[r2SCAN] Ag2ScInS4 [I-4], at 300 K: cubic anharmonicity of the forces at classical thermal amplitudes as a percentage of the harmonic term = 24, % of heat-carrying phonon scattering from 4ph processes = 37, Wigner coherence term as a percentage of total κL = 19